Calculated properties

Sc2Cr3O12 [R-3] by r2SCAN+rVV10 => density 2.63 g/cm³, energy above competing phases -71 meV/atom, cohesive energy 5.59 eV/atom
ordered Hg0.5Zn0.5Se [I-42d] by HSE => theoretical least direct gap 1.00 eV
Pt6Si2P [I4/mmm] by r²SCAN => net moment 0.00 μB per atom
LiCu3HfTe4 [P-43m] by r²SCAN => density 6.29 g/cm³, cohesive energy 3.74 eV/atom
ThCu2Zn2 [I4/mmm] by r²SCAN => shear modulus 19 GPa, Young's modulus 53 GPa
GaVO4(100) [I-4] by the study of adsorption in HSE06 (starting from r2SCAN's structures) => adsorption energy of H by HSE06 -0.36 eV
Hf2Rh5Ga [Pbam] by r²SCAN => volume 15.1 Å³ per atom
HgSnBi2(001) [Pmmn] by r2SCAN+rVV10 => surface energy 0.46 J/m²